First-principles data

We ran PBEsol on the La-Y-Pd-Pt compound La4Y6Pd3Pt (space group P1) and found that its Pd–neighbour distance averaged over the 7 closest atoms is 2.950 angstrom.